Relaxed structures from a DFT study of Ru(hfac)2(CO)2 adsorbed on Ru(0001) precovered with 15.7 Zn per nm²

They can include metastable forms and reference structures, such as a clean host or a free molecule. Learned potentials proposed many of the starting structures, and made any amorphous part.

A slab (C12F12H2O6Ru101Zn25), relaxed in rev-vdW-DF2 with the first 50 atoms held:
158
Lattice="13.5531 0 0 -6.7765 11.7373 0 0 0 32.5" pbc="T T F"
Ru 0 1.565 6
Ru 2.711 1.565 6
Ru 5.421 1.565 6
Ru 8.132 1.565 6
Ru 10.842 1.565 6
Ru -1.355 3.912 6
Ru 1.355 3.912 6
Ru 4.066 3.912 6
Ru 6.777 3.912 6
Ru 9.487 3.912 6
Ru -2.711 6.26 6
Ru 0 6.26 6
Ru 2.711 6.26 6
Ru 5.421 6.26 6
Ru 8.132 6.26 6
Ru -4.066 8.607 6
Ru -1.355 8.607 6
Ru 1.355 8.607 6
Ru 4.066 8.607 6
Ru 6.776 8.607 6
Ru -5.421 10.955 6
Ru -2.711 10.955 6
Ru 0 10.955 6
Ru 2.711 10.955 6
Ru 5.421 10.955 6
Ru 1.355 0.782 8.138
Ru 4.066 0.782 8.138
Ru 6.777 0.782 8.138
Ru 9.487 0.782 8.138
Ru 12.198 0.782 8.138
Ru 0 3.13 8.138
Ru 2.711 3.13 8.138
Ru 5.421 3.13 8.138
Ru 8.132 3.13 8.138
Ru 10.843 3.13 8.138
Ru -1.355 5.477 8.138
Ru 1.355 5.477 8.138
Ru 4.066 5.477 8.138
Ru 6.777 5.477 8.138
Ru 9.487 5.477 8.138
Ru -2.711 7.825 8.138
Ru 0 7.825 8.138
Ru 2.711 7.825 8.138
Ru 5.421 7.825 8.138
Ru 8.132 7.825 8.138
Ru -4.066 10.172 8.138
Ru -1.355 10.172 8.138
Ru 1.355 10.172 8.138
Ru 4.066 10.172 8.138
Ru 6.777 10.172 8.138
Ru -0.001 1.565 10.263
Ru 2.709 1.565 10.263
Ru 5.42 1.565 10.263
Ru 8.131 1.566 10.263
Ru 10.842 1.565 10.263
Ru -1.356 3.913 10.263
Ru 1.354 3.913 10.264
Ru 4.065 3.913 10.263
Ru 6.776 3.913 10.263
Ru 9.486 3.913 10.264
Ru -2.712 6.26 10.263
Ru -0.001 6.26 10.263
Ru 2.709 6.261 10.263
Ru 5.42 6.261 10.262
Ru 8.131 6.261 10.262
Ru -4.067 8.608 10.262
Ru -1.356 8.608 10.264
Ru 1.354 8.608 10.263
Ru 4.065 8.608 10.263
Ru 6.776 8.608 10.263
Ru -5.422 10.955 10.263
Ru -2.712 10.955 10.263
Ru -0.001 10.955 10.263
Ru 2.71 10.955 10.262
Ru 5.42 10.955 10.263
Ru 1.355 0.782 12.362
Ru 4.065 0.781 12.361
Ru 6.779 0.781 12.361
Ru 9.488 0.782 12.362
Ru 12.198 0.782 12.362
Ru 0.001 3.13 12.363
Ru 2.711 3.13 12.362
Ru 5.421 3.131 12.361
Ru 8.132 3.13 12.362
Ru 10.843 3.129 12.362
Ru -1.355 5.477 12.362
Ru 1.355 5.477 12.362
Ru 4.067 5.477 12.36
Ru 6.776 5.478 12.359
Ru 9.488 5.477 12.362
Ru -2.71 7.825 12.362
Ru 0 7.825 12.362
Ru 2.711 7.825 12.362
Ru 5.423 7.824 12.361
Ru 8.132 7.825 12.361
Ru -4.066 10.172 12.361
Ru -1.355 10.171 12.362
Ru 1.356 10.172 12.361
Ru 4.066 10.173 12.362
Ru 6.777 10.172 12.362
Zn 5.42 1.563 14.539
Zn 2.711 6.258 14.549
Zn 8.129 6.262 14.547
Zn 4.067 8.608 14.547
Zn -0.001 1.565 14.555
Zn 2.708 1.565 14.553
Zn 8.133 1.565 14.553
Zn 10.842 1.565 14.555
Zn -1.356 3.913 14.555
Zn 1.355 3.912 14.556
Zn 4.065 3.917 14.555
Zn 6.776 3.916 14.552
Zn 9.488 3.912 14.553
Zn -2.71 6.26 14.554
Zn -0.001 6.26 14.554
Zn 5.422 6.258 14.555
Zn -4.067 8.609 14.554
Zn -1.356 8.608 14.556
Zn 1.354 8.608 14.553
Zn 6.775 8.607 14.555
Zn -5.422 10.954 14.556
Zn -2.712 10.953 14.553
Zn 0 10.953 14.554
Zn 2.709 10.955 14.555
Zn 5.421 10.955 14.555
F 5.573 1.918 17.656
F 8.352 6.558 17.916
F 4.065 8.211 17.913
F 2.632 6.56 18.027
H 6.056 6.994 18.103
F 8.372 4.384 18.17
F 3.57 1.366 18.344
C 4.879 1.293 18.644
F -1.537 11.73 18.641
C 8.21 5.562 18.819
C 3.48 7.327 18.753
C 5.818 6.381 18.968
C 6.83 5.582 19.507
C 4.512 6.43 19.468
F 2.752 8.024 19.645
F 9.198 5.679 19.725
C 5.186 1.999 19.977
O 4.657 3.153 20.046
O 6.779 4.806 20.512
O 3.997 5.813 20.453
H 6.366 0.359 20.663
C 6.016 1.359 20.9
Ru 5.043 4.473 21.599
C 6.441 1.935 22.101
F 0.929 11.663 22.504
O 6.178 3.079 22.587
C 3.499 4.01 22.557
C 5.441 5.777 22.887
C 7.357 1.118 23.035
O 2.552 3.719 23.142
F 8.487 1.802 23.301
O 5.689 6.581 23.671
F 6.724 0.881 24.206

A slab (C12F12H2O6Ru101Zn25), relaxed in rev-vdW-DF2 with the first 50 atoms held:
158
Lattice="13.5531 0 0 -6.7765 11.7373 0 0 0 32.5" pbc="T T F"
Ru 0 1.565 6
Ru 2.711 1.565 6
Ru 5.421 1.565 6
Ru 8.132 1.565 6
Ru 10.842 1.565 6
Ru -1.355 3.912 6
Ru 1.355 3.912 6
Ru 4.066 3.912 6
Ru 6.777 3.912 6
Ru 9.487 3.912 6
Ru -2.711 6.26 6
Ru 0 6.26 6
Ru 2.711 6.26 6
Ru 5.421 6.26 6
Ru 8.132 6.26 6
Ru -4.066 8.607 6
Ru -1.355 8.607 6
Ru 1.355 8.607 6
Ru 4.066 8.607 6
Ru 6.776 8.607 6
Ru -5.421 10.955 6
Ru -2.711 10.955 6
Ru 0 10.955 6
Ru 2.711 10.955 6
Ru 5.421 10.955 6
Ru 1.355 0.782 8.138
Ru 4.066 0.782 8.138
Ru 6.777 0.782 8.138
Ru 9.487 0.782 8.138
Ru 12.198 0.782 8.138
Ru 0 3.13 8.138
Ru 2.711 3.13 8.138
Ru 5.421 3.13 8.138
Ru 8.132 3.13 8.138
Ru 10.843 3.13 8.138
Ru -1.355 5.477 8.138
Ru 1.355 5.477 8.138
Ru 4.066 5.477 8.138
Ru 6.777 5.477 8.138
Ru 9.487 5.477 8.138
Ru -2.711 7.825 8.138
Ru 0 7.825 8.138
Ru 2.711 7.825 8.138
Ru 5.421 7.825 8.138
Ru 8.132 7.825 8.138
Ru -4.066 10.172 8.138
Ru -1.355 10.172 8.138
Ru 1.355 10.172 8.138
Ru 4.066 10.172 8.138
Ru 6.777 10.172 8.138
Ru -0.001 1.566 10.263
Ru 2.71 1.566 10.263
Ru 5.42 1.565 10.263
Ru 8.131 1.565 10.263
Ru 10.841 1.566 10.264
Ru -1.356 3.913 10.262
Ru 1.354 3.913 10.264
Ru 4.065 3.913 10.263
Ru 6.776 3.913 10.263
Ru 9.486 3.913 10.264
Ru -2.712 6.26 10.263
Ru -0.001 6.26 10.262
Ru 2.71 6.261 10.264
Ru 5.42 6.261 10.262
Ru 8.131 6.26 10.263
Ru -4.067 8.608 10.262
Ru -1.356 8.608 10.264
Ru 1.355 8.608 10.263
Ru 4.065 8.608 10.264
Ru 6.776 8.608 10.264
Ru -5.422 10.956 10.262
Ru -2.712 10.956 10.262
Ru -0.001 10.956 10.263
Ru 2.71 10.956 10.262
Ru 5.42 10.955 10.263
Ru 1.355 0.782 12.362
Ru 4.065 0.782 12.362
Ru 6.777 0.781 12.363
Ru 9.488 0.782 12.362
Ru 12.198 0.782 12.363
Ru 0 3.13 12.363
Ru 2.711 3.13 12.362
Ru 5.421 3.131 12.361
Ru 8.132 3.13 12.361
Ru 10.843 3.13 12.362
Ru -1.354 5.477 12.361
Ru 1.354 5.477 12.362
Ru 4.068 5.476 12.361
Ru 6.776 5.477 12.361
Ru 9.488 5.477 12.363
Ru -2.708 7.826 12.361
Ru -0.002 7.825 12.36
Ru 2.71 7.826 12.364
Ru 5.422 7.824 12.361
Ru 8.132 7.825 12.362
Ru -4.066 10.174 12.36
Ru -1.355 10.171 12.361
Ru 1.356 10.173 12.36
Ru 4.066 10.174 12.361
Ru 6.777 10.173 12.362
Zn 5.42 1.567 14.547
Zn -2.707 6.262 14.549
Zn 2.711 6.257 14.546
Zn 8.129 6.259 14.55
Zn -4.065 8.612 14.547
Zn 1.349 8.613 14.549
Zn -0.001 1.565 14.555
Zn 2.709 1.565 14.554
Zn 8.133 1.566 14.552
Zn 10.842 1.565 14.555
Zn -1.356 3.914 14.555
Zn 1.354 3.913 14.556
Zn 4.066 3.912 14.556
Zn 6.776 3.913 14.555
Zn 9.486 3.913 14.554
Zn -0.003 6.262 14.555
Zn 5.421 6.261 14.555
Zn -1.355 8.609 14.563
Zn 4.066 8.61 14.551
Zn 6.775 8.608 14.554
Zn -5.421 10.956 14.556
Zn -2.712 10.953 14.552
Zn -0.001 10.952 14.553
Zn 2.709 10.955 14.556
Zn 5.42 10.956 14.555
F -3.283 6.335 17.884
O 2.263 7.421 17.853
F -4.406 8.211 17.916
F 4.548 0.524 18
F 6.732 0.596 17.959
H -2.998 10.072 18.177
C -3.504 7.464 18.589
C -2.127 9.591 18.615
C 5.667 0.174 18.674
C 1.567 7.722 18.718
C -2.184 8.216 18.854
C -1.024 10.392 18.929
O -1.289 7.456 19.34
O 0.089 10.071 19.454
F -4.058 7.113 19.773
F 5.664 0.834 19.851
Ru 0.471 8.184 20.165
O 0.632 6.286 20.923
F -0.068 3.643 21.086
C 1.993 8.781 21.084
O -0.836 8.748 21.678
O 2.921 9.146 21.656
C -0.075 5.875 21.896
C 0.179 4.38 22.187
F 1.47 4.193 22.538
C -1.298 7.925 22.529
C -0.99 6.572 22.692
F -3.37 9.054 22.732
F -0.596 3.91 23.188
H -1.496 6.026 23.481
C -2.34 8.573 23.463
F -1.785 9.603 24.136
F -2.84 7.705 24.367

A slab (C12F12H2O6Ru101Zn25), relaxed in rev-vdW-DF2 with the first 50 atoms held:
158
Lattice="13.5531 0 0 -6.7765 11.7373 0 0 0 32.5" pbc="T T F"
Ru 0 1.565 6
Ru 2.711 1.565 6
Ru 5.421 1.565 6
Ru 8.132 1.565 6
Ru 10.842 1.565 6
Ru -1.355 3.912 6
Ru 1.355 3.912 6
Ru 4.066 3.912 6
Ru 6.777 3.912 6
Ru 9.487 3.912 6
Ru -2.711 6.26 6
Ru 0 6.26 6
Ru 2.711 6.26 6
Ru 5.421 6.26 6
Ru 8.132 6.26 6
Ru -4.066 8.607 6
Ru -1.355 8.607 6
Ru 1.355 8.607 6
Ru 4.066 8.607 6
Ru 6.776 8.607 6
Ru -5.421 10.955 6
Ru -2.711 10.955 6
Ru 0 10.955 6
Ru 2.711 10.955 6
Ru 5.421 10.955 6
Ru 1.355 0.782 8.138
Ru 4.066 0.782 8.138
Ru 6.777 0.782 8.138
Ru 9.487 0.782 8.138
Ru 12.198 0.782 8.138
Ru 0 3.13 8.138
Ru 2.711 3.13 8.138
Ru 5.421 3.13 8.138
Ru 8.132 3.13 8.138
Ru 10.843 3.13 8.138
Ru -1.355 5.477 8.138
Ru 1.355 5.477 8.138
Ru 4.066 5.477 8.138
Ru 6.777 5.477 8.138
Ru 9.487 5.477 8.138
Ru -2.711 7.825 8.138
Ru 0 7.825 8.138
Ru 2.711 7.825 8.138
Ru 5.421 7.825 8.138
Ru 8.132 7.825 8.138
Ru -4.066 10.172 8.138
Ru -1.355 10.172 8.138
Ru 1.355 10.172 8.138
Ru 4.066 10.172 8.138
Ru 6.777 10.172 8.138
Ru -0.001 1.566 10.262
Ru 2.71 1.566 10.264
Ru 5.42 1.566 10.263
Ru 8.131 1.566 10.263
Ru 10.841 1.566 10.263
Ru -1.356 3.913 10.263
Ru 1.354 3.913 10.263
Ru 4.065 3.913 10.263
Ru 6.776 3.913 10.263
Ru 9.486 3.913 10.263
Ru -2.712 6.26 10.263
Ru -0.001 6.26 10.263
Ru 2.71 6.26 10.263
Ru 5.42 6.26 10.264
Ru 8.131 6.261 10.263
Ru -4.067 8.608 10.263
Ru -1.356 8.608 10.263
Ru 1.354 8.608 10.262
Ru 4.065 8.608 10.262
Ru 6.776 8.608 10.263
Ru -5.422 10.955 10.263
Ru -2.712 10.955 10.263
Ru -0.001 10.956 10.262
Ru 2.71 10.956 10.263
Ru 5.421 10.955 10.263
Ru 1.356 0.783 12.361
Ru 4.066 0.782 12.362
Ru 6.776 0.782 12.362
Ru 9.489 0.781 12.362
Ru 12.198 0.783 12.361
Ru 0 3.129 12.362
Ru 2.711 3.13 12.362
Ru 5.421 3.13 12.362
Ru 8.132 3.131 12.362
Ru 10.843 3.13 12.362
Ru -1.356 5.477 12.361
Ru 1.356 5.477 12.363
Ru 4.067 5.477 12.362
Ru 6.777 5.478 12.363
Ru 9.488 5.477 12.362
Ru -2.71 7.825 12.362
Ru 0.001 7.826 12.361
Ru 2.711 7.826 12.36
Ru 5.42 7.825 12.362
Ru 8.133 7.824 12.361
Ru -4.065 10.172 12.361
Ru -1.356 10.172 12.36
Ru 1.357 10.172 12.36
Ru 4.065 10.171 12.36
Ru 6.777 10.173 12.364
Zn 8.131 1.566 14.548
Zn -0.003 6.261 14.547
Zn 6.776 8.604 14.547
Zn 0 10.952 14.549
Zn 5.416 10.958 14.55
Zn -0.001 1.565 14.555
Zn 2.71 1.566 14.555
Zn 5.42 1.566 14.553
Zn 10.843 1.565 14.556
Zn -1.356 3.913 14.555
Zn 1.354 3.912 14.553
Zn 4.065 3.913 14.555
Zn 6.775 3.913 14.555
Zn 9.487 3.913 14.555
Zn -2.712 6.261 14.555
Zn 2.712 6.264 14.551
Zn 5.42 6.261 14.557
Zn 8.131 6.26 14.555
Zn -4.066 8.608 14.555
Zn -1.356 8.61 14.554
Zn 1.357 8.611 14.555
Zn 4.062 8.608 14.557
Zn -5.42 10.957 14.551
Zn -2.711 10.955 14.555
Zn 2.712 10.953 14.556
F 8.608 1.075 17.949
F 1.957 6.004 17.926
O 6.257 9.67 17.892
F 0.054 7.079 17.965
F -0.037 11.678 18.002
H 0.371 9.396 18.194
C 1.212 6.878 18.632
C 1.364 9.408 18.636
C 7.886 0.193 18.673
C 5.499 9.597 18.754
C 1.989 8.185 18.889
C 1.93 10.651 18.943
O 3.14 7.968 19.381
O 3.054 10.922 19.472
F 7.56 0.78 19.843
F 0.91 6.304 19.821
Ru 4.312 9.472 20.198
O 5.378 7.9 20.972
F 6.04 5.245 21.143
C 5.342 10.746 21.111
O 2.893 9.336 21.708
O 5.968 11.525 21.679
C 4.956 7.199 21.945
C 5.9 6.015 22.241
F 7.121 6.476 22.59
C 2.888 8.398 22.565
C 3.814 7.367 22.735
F 0.527 8.388 22.763
F 5.449 5.234 23.245
H 3.635 6.645 23.526
C 1.659 8.464 23.495
F 1.648 9.634 24.167
F 1.638 7.463 24.4

A slab (C12F12H2O6Ru101Zn25), relaxed in rev-vdW-DF2 with the first 50 atoms held:
158
Lattice="13.5531 0 0 -6.7765 11.7373 0 0 0 32.5" pbc="T T F"
Ru 0 1.565 6
Ru 2.711 1.565 6
Ru 5.421 1.565 6
Ru 8.132 1.565 6
Ru 10.842 1.565 6
Ru -1.355 3.912 6
Ru 1.355 3.912 6
Ru 4.066 3.912 6
Ru 6.777 3.912 6
Ru 9.487 3.912 6
Ru -2.711 6.26 6
Ru 0 6.26 6
Ru 2.711 6.26 6
Ru 5.421 6.26 6
Ru 8.132 6.26 6
Ru -4.066 8.607 6
Ru -1.355 8.607 6
Ru 1.355 8.607 6
Ru 4.066 8.607 6
Ru 6.776 8.607 6
Ru -5.421 10.955 6
Ru -2.711 10.955 6
Ru 0 10.955 6
Ru 2.711 10.955 6
Ru 5.421 10.955 6
Ru 1.355 0.782 8.138
Ru 4.066 0.782 8.138
Ru 6.777 0.782 8.138
Ru 9.487 0.782 8.138
Ru 12.198 0.782 8.138
Ru 0 3.13 8.138
Ru 2.711 3.13 8.138
Ru 5.421 3.13 8.138
Ru 8.132 3.13 8.138
Ru 10.843 3.13 8.138
Ru -1.355 5.477 8.138
Ru 1.355 5.477 8.138
Ru 4.066 5.477 8.138
Ru 6.777 5.477 8.138
Ru 9.487 5.477 8.138
Ru -2.711 7.825 8.138
Ru 0 7.825 8.138
Ru 2.711 7.825 8.138
Ru 5.421 7.825 8.138
Ru 8.132 7.825 8.138
Ru -4.066 10.172 8.138
Ru -1.355 10.172 8.138
Ru 1.355 10.172 8.138
Ru 4.066 10.172 8.138
Ru 6.777 10.172 8.138
Ru -0.001 1.566 10.263
Ru 2.71 1.565 10.263
Ru 5.42 1.565 10.263
Ru 8.131 1.566 10.263
Ru 10.841 1.566 10.263
Ru -1.356 3.913 10.263
Ru 1.354 3.913 10.263
Ru 4.065 3.913 10.262
Ru 6.776 3.913 10.263
Ru 9.486 3.913 10.264
Ru -2.711 6.26 10.263
Ru -0.001 6.261 10.263
Ru 2.709 6.26 10.262
Ru 5.42 6.261 10.263
Ru 8.131 6.26 10.262
Ru -4.067 8.608 10.263
Ru -1.356 8.608 10.263
Ru 1.354 8.608 10.262
Ru 4.065 8.608 10.263
Ru 6.776 8.608 10.263
Ru -5.422 10.955 10.263
Ru -2.712 10.955 10.263
Ru -0.001 10.956 10.263
Ru 2.71 10.955 10.263
Ru 5.42 10.956 10.263
Ru 1.356 0.783 12.362
Ru 4.065 0.782 12.362
Ru 6.777 0.782 12.361
Ru 9.488 0.782 12.362
Ru 12.198 0.783 12.362
Ru 0 3.13 12.362
Ru 2.712 3.13 12.36
Ru 5.421 3.131 12.362
Ru 8.132 3.13 12.363
Ru 10.843 3.13 12.363
Ru -1.356 5.477 12.362
Ru 1.356 5.477 12.363
Ru 4.066 5.476 12.359
Ru 6.777 5.478 12.36
Ru 9.488 5.477 12.362
Ru -2.71 7.825 12.362
Ru 0 7.825 12.362
Ru 2.709 7.824 12.36
Ru 5.421 7.824 12.363
Ru 8.134 7.824 12.361
Ru -4.066 10.172 12.362
Ru -1.355 10.172 12.362
Ru 1.356 10.172 12.362
Ru 4.066 10.174 12.361
Ru 6.777 10.174 12.361
Zn 5.42 1.565 14.547
Zn 4.059 8.609 14.546
Zn 6.781 8.608 14.542
Zn 0 1.565 14.556
Zn 2.709 1.567 14.556
Zn 8.132 1.564 14.553
Zn 10.842 1.566 14.555
Zn -1.356 3.913 14.555
Zn 1.357 3.911 14.551
Zn 4.063 3.914 14.554
Zn 6.775 3.916 14.552
Zn 9.486 3.913 14.555
Zn -2.711 6.26 14.555
Zn -0.002 6.261 14.552
Zn 2.713 6.261 14.551
Zn 5.419 6.255 14.553
Zn 8.131 6.26 14.555
Zn -4.066 8.608 14.556
Zn -1.356 8.608 14.555
Zn 1.353 8.608 14.555
Zn -5.421 10.956 14.556
Zn -2.712 10.956 14.555
Zn 0 10.955 14.555
Zn 2.71 10.956 14.556
Zn 5.42 10.958 14.552
F 5.598 8.285 17.634
F 5.062 1.914 17.936
F 1.34 4.611 17.991
F 6.889 3.11 18.062
H 3.456 3.6 18.144
F 1.936 6.712 18.135
F 7.579 8.486 18.541
F 6.166 10.147 18.63
C 6.278 8.804 18.688
C 5.859 2.604 18.781
C 1.772 5.567 18.843
C 3.857 4.14 18.997
C 5.107 3.749 19.492
C 3.103 5.192 19.525
F 6.363 1.736 19.678
F 0.807 5.776 19.757
C 5.713 8.209 19.991
O 5.884 6.951 20.059
O 5.772 4.215 20.47
O 3.372 5.944 20.513
H 5.027 10.115 20.662
C 5.077 9.057 20.9
Ru 5.129 5.796 21.607
C 4.485 8.625 22.091
F 3.829 10.909 22.478
C 6.735 5.82 22.575
O 4.413 7.454 22.58
C 4.378 4.659 22.895
C 3.812 9.667 23.008
O 7.721 5.841 23.166
F 2.528 9.329 23.237
O 3.913 3.959 23.68
F 4.453 9.715 24.197
